Calculated properties

We ran DFT (r2SCAN) on wurtzite AlP in P6₃mc and found that its static k value is 10. Experiment gives AlP (F-43m) a static permittivity of 9.8 (300 K).